* trigonal Sc<sub>3</sub>HfHgB<sub>7</sub> (scandium hafnium mercury boride) (P-31m), (0001)-oriented surface, slab: large: BEEF-vdW, on RPBE's structures adsorption energy of O by BEEF-vdW 1.55 eV
* Pd2Cu3Hg2 (Cmmm), (010) surface: BEEF-vdW, on RPBE's structures (remark: relaxed again to a volume 8% larger than its try's) adsorption energy of O by BEEF-vdW 2.35 eV, adsorption energy of OOH by BEEF-vdW 3.81 eV, adsorption energy of O less that of OOH by BEEF-vdW -1.46 eV
* IrCuGa2 (Cmme), (110) surface, slab: large: BEEF-vdW, on RPBE's structures adsorption energy of O by BEEF-vdW 0.15 eV, adsorption energy of CO by BEEF-vdW -1.56 eV, adsorption energy of O less that of CO by BEEF-vdW 1.70 eV
* tetragonal Ta<sub>19</sub>C<sub>20</sub> (tantalum carbide) (I4/m), (120)-oriented surface, slab: large: BEEF-vdW, on RPBE's structures adsorption energy of O by BEEF-vdW -0.56 eV
* CoNi2 (Immm), (110) surface: BEEF-vdW, on RPBE's structures adsorption energy of O by BEEF-vdW 0.03 eV
* orthorhombic ordered Zr<sub>3</sub>Si<sub>2</sub>Se<sub>0.25</sub>S<sub>0.75</sub> (001) surface (Pmm2): BEEF-vdW, on RPBE's structures adsorption energy of O by BEEF-vdW -0.54 eV
* CuSe2 (Pa-3), (100) surface: BEEF-vdW, on RPBE's structures adsorption energy of O by BEEF-vdW 1.57 eV, adsorption energy of OOH by BEEF-vdW 4.29 eV, adsorption energy of O less that of OOH by BEEF-vdW -2.72 eV
* tetragonal ordered ScAs<sub>0.5</sub>P<sub>0.5</sub> (001) surface (P4/nmm), slab: large: BEEF-vdW, on RPBE's structures adsorption energy of O by BEEF-vdW 0.32 eV
* hexagonal VIr<sub>3</sub> intermetallic (P6<sub>3</sub>/mmc), (0001)-oriented surface, slab: large: BEEF-vdW, on RPBE's structures adsorption energy of O by BEEF-vdW -0.43 eV, adsorption energy of CO by BEEF-vdW -1.98 eV, adsorption energy of O less that of CO by BEEF-vdW 1.55 eV
* FeIr3 (P63/mmc), (0001) surface, slab: large: BEEF-vdW, on RPBE's structures adsorption energy of O by BEEF-vdW 0.30 eV